Task: estimate the DFT (r2SCAN) result for ZrHf$_5$O$_6$ (space group P$\bar{6}$, #174).
Answer: N(E) within ~0.4 eV of E$_F$ 0.042 states/eV per atom

Q: What does DFT (r2SCAN) give for NbTa$_5$S$_6$ (space group P$\bar{3}$1m, #162)?
A: The N(E) within ~0.4 eV of E$_F$ is 0.554 states/eV per atom, the frequency of the highest optical mode at Γ in the computed cell is 375.1 cm^-1 and the mixing energy relative to NbS and TaS in the P63/mmc structure is -1.915 meV per atom.

Task: estimate the DFT (PBEsol) result for 1T-niobium disulfide.
Answer: N(E) within ~0.4 eV of E$_F$ 0.534 states/eV per atom

Q: What does DFT (r2SCAN) give for Mn2InB2 (space group Cmmm)?
A: The N(E) within ~0.4 eV of E$_F$ is 0.550 states/eV per atom and the frequency of the highest optical mode at Γ in the computed cell is 926.9 cm^-1.

Q: What does DFT (PBEsol) give for Y4AsSb3 (space group Cmmm)?
A: The N(E) within ~0.4 eV of E$_F$ is 0.171 states/eV per atom, the G$_{Hill}$ is 40.81 GPa, the VRH Young's modulus is 102.4 GPa, the Poisson's ratio ν$_H$ in the Hill approximation is 0.254, the longitudinal sound speed in the polycrystalline material is 4.528 km s⁻¹ and the transverse elastic wave velocity in the polycrystal is 2.600 km s⁻¹.

Task: estimate the AM05 result for Al$_2$W$_2$S$_5$O$_3$ (space group Imm2, #44) (remark: doubtful).
Answer: N(E) within ~0.4 eV of E$_F$ 0.268 states/eV per atom

Task: estimate the HISS result for CuIrCoBa (space group Cm, #8).
Answer: N(E) within ~0.4 eV of E$_F$ 0.370 states/eV per atom, spin polarisation of the electronic states near the Fermi level -12.57 % and maximum local spin moment 2.293 μB

Q: What does DFT-LDA give for RuIrSr$_4$ (space group P4/mmm, #123)?
A: The N(E) within ~0.4 eV of E$_F$ is 0.838 states/eV per atom.

Q: What does r2SCAN+SOC give for PbSnRh$_{10}$ (space group C2/m, #12) (+2% uniaxial strain along [100])?
A: The N(E) within ~0.4 eV of E$_F$ is 1.200 states/eV per atom, the strain-induced change in total energy is 3.789 meV per atom and the uniaxial stress (+ tensile, − compressive) is 3.890 GPa.

Q: What does AM05 give for ZrWSn2Se4S4 (space group P-1)?
A: The N(E) within ~0.4 eV of E$_F$ is 0.442 states/eV per atom.

Task: estimate the HSE03 result for Y4Ti4Pb3Ge (space group I4mm).
Answer: N(E) within ~0.4 eV of E$_F$ 0.490 states/eV per atom, spin polarisation of the electronic states near the Fermi level -12.07 % and maximum local spin moment 0.949 μB

Q: What does vdW-DF-C09 give for ScNi3Al4 (space group Im-3m)?
A: The N(E) within ~0.4 eV of E$_F$ is 0.807 states/eV per atom.